[DFT-r2SCAN] Li13In3 (Fd-3m, #227): elastic constant C11 = 36.5 GPa, elastic constant C12 = 16.0 GPa, elastic constant C44 = 27.7 GPa
[r2SCAN+U] Na3MgMn2O6 (P1, #1): elastic constant C11 = 275 GPa, elastic constant C12 = 82.0 GPa, elastic constant C13 = 49.0 GPa, elastic constant C22 = 246 GPa, elastic constant C23 = 47.5 GPa, elastic constant C33 = 214 GPa
[DFT-r2SCAN] Nb2Zn3Ga3 (Pmmm, #47): elastic constant C44 = 89.6 GPa, elastic constant C55 = 80.8 GPa, elastic constant C66 = 80.9 GPa
[DFT-r2SCAN] Ta2RuPdSn2 (I-42d): elastic constant C11 = 252 GPa, elastic constant C12 = 129 GPa, elastic constant C13 = 130 GPa, elastic constant C33 = 256 GPa, elastic constant C44 = 77.6 GPa, elastic constant C66 = 76.2 GPa
[DFT-r2SCAN] YSi2 (yttrium disilicide) (C2/m, #12): elastic constant C46 = 2.7 GPa
[DFT-r2SCAN] Cu3(PO4)F3 (R3): elastic constant C15 = -1.9 GPa
[DFT-r2SCAN] Sc4Ga2O (P21/m): elastic constant C44 = 56.0 GPa, elastic constant C55 = 43.8 GPa, elastic constant C66 = 31.3 GPa, elastic constant C15 = -31.1 GPa, elastic constant C25 = -4.4 GPa, elastic constant C35 = 31.4 GPa
[r2SCAN+U] Tl3Co(NO2)6 (thallous cobaltinitrite) (Fm-3, #202): elastic constant C11 = 57.8 GPa, elastic constant C12 = 12.3 GPa, elastic constant C44 = 6.6 GPa
[r2SCAN+rVV10] Li2SnSe3 (Cc, #9): elastic constant C46 = -1.1 GPa
[DFT-r2SCAN] K2B4O5(OH)4·H2O (P-1, #2): elastic constant C44 = 15.2 GPa, elastic constant C55 = 12.1 GPa, elastic constant C66 = 13.6 GPa, elastic constant C14 = -1.6 GPa, elastic constant C15 = -4.3 GPa, elastic constant C16 = 1.0 GPa
[DFT-r2SCAN] Sr2RhIrZn6 (R-3m, #166): elastic constant C11 = 100 GPa, elastic constant C12 = 46.9 GPa, elastic constant C13 = 61.6 GPa, elastic constant C33 = 79.7 GPa, elastic constant C44 = 44.9 GPa, elastic constant C14 = -31.1 GPa
[r2SCAN+U] ZnNiP4O12 (C2/c, #15): elastic constant C46 = -3.0 GPa
[r2SCAN+rVV10] C14H12MnN2O4S (P-1, #2): elastic constant C24 = 0.7 GPa, elastic constant C25 = 0.2 GPa, elastic constant C26 = 0.4 GPa, elastic constant C34 = 3.4 GPa, elastic constant C35 = -1.8 GPa, elastic constant C36 = 1.3 GPa
[r2SCAN+U] Ba3Sn2MoO9 (C2/m): elastic constant C44 = 101 GPa, elastic constant C55 = 101 GPa, elastic constant C66 = 91.4 GPa, elastic constant C15 = -4.5 GPa, elastic constant C25 = 3.6 GPa, elastic constant C35 = 8.2 GPa
[r2SCAN+rVV10] C18H12N6NiS4 (P-1, #2): elastic constant C44 = 9.9 GPa, elastic constant C55 = 5.3 GPa, elastic constant C66 = 10.3 GPa, elastic constant C14 = -2.7 GPa, elastic constant C15 = 1.6 GPa, elastic constant C16 = 8.5 GPa
[DFT-r2SCAN] Sc8Ga2Bi (C2/m, #12): elastic constant C46 = 8.0 GPa